- ZrNb2Mo3 in P4/mmm: rev-vdW-DF2 electronic DOS in a window of about ±0.2 eV centered on the Fermi energy 1.029 states/eV per atom
- HgInPSe in R3m, no. 160: GGA-PBEsol (remark: without LO-TO splitting) top zone-centre optical mode 301 cm^-1
- Sc2InGaO6 in P-3m1, no. 164, -3% strain along [0001], no Poisson relaxation: LDA calculated direct gap Eg,dir 2.149 eV
- BaPt2In in R-3m, no. 166: GGA-PBEsol bulk resistivity at room temperature 16.9 μΩ·cm
- In4Bi3Sb in P-43m: r²SCAN speed of sound (shear waves, polycrystal) 1.631 km/s, Debye temperature (elastic) 161.6 K
- FrRuCl2F4 in P-1, no. 2: HSE (remark: not the ground state; doubtful) electron effective mass m* 2.76 mₑ
- CdN6 in C2, no. 5, at 10 GPa: DD-r2SCANH calculated direct gap Eg,dir 3.542 eV
- In2TaAsO8 in Cmmm, no. 65: SevenNet-l3i5 (machine-learned potential) cell volume per atom 12.1 Å3/atom